## HgO (space group P3221), interstitial H
the study of a defect (r2SCAN+rVV10, against HSE06's band edges) results
formation energy of interstitial H⁺ with the Fermi level at the valence band maximum: -1.33 eV
mid-gap defect formation energy in the most favourable chemical-potential limit: 0.32 eV

## SnSe5 (space group C2/m), interstitial H
r2SCAN+rVV10, against HSE06's band edges results
formation energy of interstitial H⁺ with the Fermi level at the valence band maximum: 0.43 eV

## Hg<sub>3</sub>CdTe<sub>4</sub> (space group P-43m), H at an interstitial site
r2SCAN+rVV10, against HSE06's band edges results
formation energy of interstitial H⁺ with the Fermi level at the valence band maximum: 1.29 eV

## BaErAgSe<sub>3</sub> (space group Cmcm), H at an interstitial site
the study of a defect (r2SCAN+rVV10, against HSE06's band edges) results
formation energy of interstitial H⁺ with the Fermi level at the valence band maximum: 0.89 eV
mid-gap defect formation energy in the most favourable chemical-potential limit: 1.91 eV

## MgTa<sub>2</sub>N<sub>3</sub> (space group P6<sub>3</sub>/mcm), H at an interstitial site
r2SCAN, against HSE06's band edges results
formation energy of interstitial H⁺ with the Fermi level at the valence band maximum: 1.77 eV

## Cu<sub>2</sub>CdSnSeS<sub>3</sub> (space group Cm), H at an interstitial site
r2SCAN, against HSE06's band edges results
formation energy of interstitial H⁺ with the Fermi level at the valence band maximum: 0.86 eV

## SrNb<sub>8</sub>O<sub>14</sub> (space group Pbam), H at an interstitial site
r2SCAN, against HSE06's band edges results
formation energy of interstitial H⁺ with the Fermi level at the valence band maximum: -0.69 eV

## Cd<sub>2</sub>OTe (space group I-42d), H at an interstitial site
r2SCAN, against HSE06's band edges results
formation energy of interstitial H⁺ with the Fermi level at the valence band maximum: -0.23 eV

## HgGaSbTe (space group R3m), H at an interstitial site
r2SCAN+rVV10, against HSE06's band edges results
formation energy of interstitial H⁺ with the Fermi level at the valence band maximum: 1.45 eV

## Bi<sub>4</sub>As<sub>2</sub>Se<sub>3</sub> (space group P-3m1), H at an interstitial site
r2SCAN+rVV10, against HSE06's band edges results
formation energy of interstitial H⁺ with the Fermi level at the valence band maximum: 0.77 eV

## imiterite (Ag2HgS2) (space group P21/c), interstitial H
r2SCAN, against HSE06's band edges results
formation energy of interstitial H⁺ with the Fermi level at the valence band maximum: -0.08 eV

## In2SnS (space group I-42d), interstitial H
r2SCAN+rVV10, against HSE06's band edges results
formation energy of interstitial H⁺ with the Fermi level at the valence band maximum: 0.92 eV

## SrErAuSe<sub>3</sub> (space group Cmcm), H at an interstitial site
the study of a defect (r2SCAN+rVV10, against HSE06's band edges) results
formation energy of interstitial H⁺ with the Fermi level at the valence band maximum: 1.00 eV
mid-gap defect formation energy in the most favourable chemical-potential limit: 2.00 eV

## AgCuHgSnTe<sub>4</sub> (space group I-4), H at an interstitial site
r2SCAN, against HSE06's band edges results
formation energy of interstitial H⁺ with the Fermi level at the valence band maximum: 1.23 eV